Computed values

Calculations on an O atom (bonded to 1 In, 1 Ga and 1 Zn; 3.55 Å from the defect) at an O vacancy (charge +2; the missing O was bonded to 2 Ga and 1 Zn; nearest metals Ga at 1.9 Å, Zn at 1.9 Å, Ga at 2.0 Å, Zn at 3.2 Å and Zn at 3.3 Å) in amorphous InGaZnO4 (cooled at 3 K/ps) with LAK on r²SCAN geometries (remark: such values missed their lab check; a learned potential made the glass) yield an electric quadrupole coupling constant C_Q of the O-17 nucleus of 4.50 MHz.
Calculations on the reaction O-H* + RuCp2 → O-Ru(C5H5)* + CpH (RuCp2 = bis(cyclopentadienyl)ruthenium) on hydroxylated monoclinic ZrO2(-111) facet bearing 4.5 bridging OH groups per square nanometer (at a gas pressure of 10 Pa, in a 1.33 nm² simulation cell) with transition-state theory on ωB97M-V//r²SCAN+rVV10 (remark: r2SCAN+rVV10 missed its lab check on sticking probabilities) yield an Arrhenius activation energy of the reaction from the adsorbed state at 250 °C of 2.29 eV, a log k (base 10, k in s⁻¹) for the surface reaction from the adsorbed state at 250 °C of -9.8, a lg(k_rev/s⁻¹), T = 250 °C of 6.5 and a log10 of the reactive sticking coefficient at 250 °C of -18.4.